crystal & symmetry & theory & result \\
\hline
ordered In₀.₅Ga₀.₅As & F-43m & the study of doping limits (r2SCAN, against HSE06's band edges) & p-type doping limit above the valence-band top -0.60 eV; n-type doping limit below the conduction-band bottom -1.02 eV \\
O3 Pt1 Te1 & Pnma & the study of doping limits (r2SCAN+rVV10, against HSE06's band edges) & p-type doping limit above the valence-band top 0.26 eV; n-type doping limit below the conduction-band bottom 1.08 eV \\
skutterudite IrSb₃ & - & the study of doping limits (r2SCAN+rVV10, against HSE06's band edges) & p-type doping limit above the valence-band top -0.91 eV; n-type doping limit below the conduction-band bottom -0.59 eV \\
SrCu2O2 & I41/amd & the study of doping limits (r2SCAN, against HSE06's band edges) & p-type doping limit above the valence-band top -0.28 eV; n-type doping limit below the conduction-band bottom 1.65 eV \\
Ba1 Bi2 Mg2 & R-3m & the study of doping limits (r2SCAN, against HSE06's band edges) & p-type doping limit above the valence-band top -0.06 eV; n-type doping limit below the conduction-band bottom -0.01 eV \\
skippenite (Bi₂TeSe₂) & - & the study of doping limits (r2SCAN+rVV10, against HSE06's band edges) & p-type doping limit above the valence-band top 0.16 eV; n-type doping limit below the conduction-band bottom 0.12 eV \\
Zn3Au2O6 & Cccm & the study of doping limits (r2SCAN, against HSE06's band edges) & p-type doping limit above the valence-band top 1.29 eV; n-type doping limit below the conduction-band bottom 0.13 eV \\
Se4 Y2 Zn1 & Pnma & the study of doping limits (r2SCAN+rVV10, against HSE06's band edges) & p-type doping limit above the valence-band top 0.31 eV; n-type doping limit below the conduction-band bottom 0.37 eV; lower doping limit 0.31 eV \\
Cu1 La1 O1 Se1 & P4/nmm & the study of doping limits (r2SCAN, against HSE06's band edges) & p-type doping limit above the valence-band top -0.91 eV; n-type doping limit below the conduction-band bottom 1.98 eV \\
wurtzite-derived Zn₃MoN₄ & - & the study of doping limits (r2SCAN+rVV10, against HSE06's band edges) & p-type doping limit above the valence-band top 0.90 eV; n-type doping limit below the conduction-band bottom -0.02 eV; higher doping limit 0.90 eV \\
As4 In2 Mg1 Sn1 & I-4 & the study of doping limits (r2SCAN+rVV10, against HSE06's band edges) & p-type doping limit above the valence-band top 0.57 eV; n-type doping limit below the conduction-band bottom -0.29 eV \\
Al1 Cl6 Ir1 & R3 & the study of doping limits (r2SCAN+rVV10, against HSE06's band edges) & p-type doping limit above the valence-band top -1.25 eV; n-type doping limit below the conduction-band bottom 0.80 eV \\
B7 C2 N7 & Cm & the study of doping limits (r2SCAN+rVV10, against HSE06's band edges) & p-type doping limit above the valence-band top -1.09 eV; n-type doping limit below the conduction-band bottom -0.46 eV; higher doping limit -0.46 eV \\
Ag3 Au1 O16 Sc4 Zn8 & P-3m1 & the study of doping limits (r2SCAN, against HSE06's band edges) & p-type doping limit above the valence-band top -0.13 eV; n-type doping limit below the conduction-band bottom 1.29 eV \\
ordered Ba₀.₅Sr₀.₅Au₂O₄ & I-4 & the study of doping limits (r2SCAN, against HSE06's band edges) & p-type doping limit above the valence-band top -0.97 eV; n-type doping limit below the conduction-band bottom -0.09 eV \\
Ca1 Cu2 Na2 Se6 Si2 & C2 & the study of doping limits (r2SCAN+rVV10, against HSE06's band edges) & p-type doping limit above the valence-band top 0.80 eV; n-type doping limit below the conduction-band bottom 1.57 eV; lower doping limit 0.80 eV \\